Computed values

aqueous W-O scission with F⁻ as the etching species (WO2(OH)-OWO2OH cluster for WO3), 3 added explicit waters, c(etchant) = 1 mol/L, via initial addition of the new group to the metal; ωB97M-V/SMD//B3LYP-D4 (remark: this method missed its lab check; includes the metal's uptake of water; the metal may hold too few waters; forms with a further bridge, which can be much lower, were left out); free energy of the product complex with respect to the isolated reactants at 25 °C -36.3 kJ mol⁻¹
interstitial O2 in low-density a-InGaZnO4 (5.24 g/cm³), at a void-edge site hosting molecular O2 (S = 1) at q = 0, neither O coordinated to a metal; hybrid DFT (HSE06) (remark: a learned potential made the glass; not checked against measurements, and a related check on crystals missed; one site in one model); effective electron correlation energy (U) -0.17 eV